First-principles data

Within r2SCAN with HSE06 band edges, O vacancy in Ca2LaNbO6 in Pc (site 2a at 0.39 0.43 0.19) (remark: further charges may be stable) is found to have a transition level above valence band (+2/+1) of 3.54 eV, a transition level below conduction band (+2/+1) of 1.56 eV, a transition level above valence band (+1/0) of 4.22 eV and a transition level below conduction band (+1/0) of 0.88 eV.